## [Ag(NO3)(H2O)3](aq), distorted tetrahedral, singlet, ligand bound by 1 O; ligand, in any protonation state: nitrate
B3LYP-D4/C-PCM with no outer waters results
Ag–O(ligand) bond length: 2.537 Å
minimum Ag–O(H2O) bond distance: 2.336 Å
longest Ag–water bond distance: 2.412 Å